Calculated properties

yttrium- and cerium-doped Pca2_1 HfO2 with the two dopants on 6.25% and 3.12% of the cation sites respectively and 1.56% of the O sites vacant for charge compensation, all stresses relaxed to zero, one SQS model Hf29Y2CeO63, homogeneous (not domain-wall) switching with polar and spacer layers swapped | r²SCAN (remark: not checked against measurements; another path to the same state is lower) | activation barrier for ferroelectric switching 66.4 meV per formula unit
ZrO2 (polar orthorhombic Pca2₁) doped with Y on 6.25% of the cation sublattice and charge-balanced by vacancies on 1.56% of O sites, (001) film, -3% biaxial strain, Zr30Y2O63 SQS cell, homogeneous polarization switching with polar and spacer layers interchanged | DFT-LDA (remark: not checked against measurements) | activation barrier for ferroelectric switching 30.5 meV per formula unit | E_reversed − E_initial (dopants fixed in place) 24.6 meV per formula unit | Ps along c (ΔP/2) 55.8 μC/cm²